Simulation summary

MgHfPd2 (Cmmm) was studied in DFT (r2SCAN), where its density of states within about 0.4 eV of the Fermi level equals 0.536 states/eV per atom.
CaPt4Au8 (C2/m) was studied in rev-vdW-DF2, where its density of states within about 0.4 eV of the Fermi level equals 0.480 states/eV per atom.
Within hybrid DFT (HSE06), a neutral Ag-site vacancy in Ag6TeO8 (R-3) (calculated in a cell of 30 atoms) is found to have a density of states within about 0.4 eV of the Fermi level of 0.273 states/eV per atom.
Within DFT-PBEsol, a neutral Se antisite on the In site (next to 3 In and 3 Se) in In3Se2 (R-3m) (calculated in a cell of 35 atoms) is found to have a density of states within about 0.4 eV of the Fermi level of 0.352 states/eV per atom.
Within hybrid DFT (HSE06), Cu6As2PS7 (P1) (near configuration) (remark: doubtful: the run may have ended in a false, metastable or unconverged electronic or spin state) is found to have a density of states within about 0.4 eV of the Fermi level of 0.170 states/eV per atom.
Si replacing Sn (site 3 of 3) in Sn3Ge4 (P-1) (1 of 12 replaced) was studied in DFT (LDA), where its density of states within about 0.4 eV of the Fermi level equals 0.074 states/eV per atom.
Within DFT (LDA), Ge substituting for C (next to 1 Ti and 3 W) in WTiSiC3 (P3m1) (1 in 12) is found to have a density of states within about 0.4 eV of the Fermi level of 0.339 states/eV per atom.
A neutral Ta antisite on the W site in Ta5W2 (R-3m) (calculated in a cell of 28 atoms) was studied in hybrid DFT (HSE06), where its density of states within about 0.4 eV of the Fermi level equals 0.776 states/eV per atom.
A neutral Si antisite on the Cu site (site 2 of 3) in Sr2NiCu3Si2 (P3m1) (calculated in a cell of 32 atoms) was studied in DFT-PBEsol, where its density of states within about 0.4 eV of the Fermi level equals 0.425 states/eV per atom.
A neutral Li antisite on the Sb site in Li2PdSb (F-43m) (calculated in a cell of 32 atoms) was studied in r2SCAN+D3(BJ), where its density of states within about 0.4 eV of the Fermi level equals 0.294 states/eV per atom.
Within hybrid DFT (HSE06), a neutral Co-site vacancy (site 2 of 3) in Co3Ni4Al7 (Pm) (calculated in a cell of 28 atoms) is found to have a density of states within about 0.4 eV of the Fermi level of 0.325 states/eV per atom.
Ba2Au3SnSb4 (C222) was studied in AM05, where its density of states within about 0.4 eV of the Fermi level equals 0.335 states/eV per atom.
BaPd2Bi3 (R-3m) was studied in DFT (r2SCAN), where its density of states within about 0.4 eV of the Fermi level equals 0.367 states/eV per atom.
WRhNi2 (P4/mmm) was studied in LDA (VWN), where its density of states within about 0.4 eV of the Fermi level equals 1.072 states/eV per atom.
Hf2Ge (I4/mcm) was studied in DFT (LDA), where its density of states within about 0.4 eV of the Fermi level equals 0.456 states/eV per atom.
Within hybrid DFT (HSE06), a neutral Ga antisite on the Co site in BaCo2Ga9 (P6/mmm) (calculated in a cell of 24 atoms) is found to have a density of states within about 0.4 eV of the Fermi level of 0.278 states/eV per atom.
Within hybrid DFT (HSE06), a neutral Mn vacancy in Mn2N (P-31m) (27-atom cell) is found to have a density of states within about 0.4 eV of the Fermi level of 0.342 states/eV per atom, a spin polarisation near the Fermi level of -9.97 %, a net spin moment of the cell of 48.46 μB and a largest spin moment on one atom of 2.958 μB.
Ti3Au5 (P4/mmm) was studied in hybrid DFT (HSE06), where its density of states within about 0.4 eV of the Fermi level equals 0.383 states/eV per atom, its spin polarisation near the Fermi level equals 15.99 % and its largest spin moment on one atom equals 0.861 μB.
S replacing Se (site 4 of 7) in Mo3VSe7Te (P3m1) (1 of 21 replaced) was studied in TM, where its density of states within about 0.4 eV of the Fermi level equals 0.208 states/eV per atom, its spin polarisation near the Fermi level equals -21.07 %, its net spin moment of the cell equals 2.726 μB and its largest spin moment on one atom equals 0.904 μB.
Within hybrid DFT (HSE06), ordered Hf1.5Zr0.5Mn (P4/mmm) is found to have a density of states within about 0.4 eV of the Fermi level of 0.660 states/eV per atom.
Re replacing Mn in Sc3Zr3MnSb2 (P-62m) (doped with 16.7% rhenium) was studied in BLYP, where its density of states within about 0.4 eV of the Fermi level equals 1.115 states/eV per atom, its spin polarisation near the Fermi level equals 10.83 %, its net spin moment of the cell equals 8.62 μB and its largest spin moment on one atom equals 1.931 μB.
A neutral Fe-site vacancy in Y3Fe2B2N3 (I4/mmm) (calculated in a cell of 50 atoms) was studied in vdW-DF-C09, where its density of states within about 0.4 eV of the Fermi level equals 0.324 states/eV per atom, its spin polarisation near the Fermi level equals -10.87 %, its net spin moment of the cell equals 11.14 μB and its largest spin moment on one atom equals 1.540 μB.
Within DFT (r2SCAN), Zr10NiSnSb4 (C2) is found to have a density of states within about 0.4 eV of the Fermi level of 0.799 states/eV per atom.
Vanadium replacing Nb in NbMnFeAl (F-43m) (1 of 8 replaced) was studied in DFT (r2SCAN) (remark: doubtful), where its density of states within about 0.4 eV of the Fermi level equals 0.566 states/eV per atom, its spin polarisation near the Fermi level equals -18.74 %, its net spin moment of the cell equals 39.5 μB and its largest spin moment on one atom equals 3.509 μB.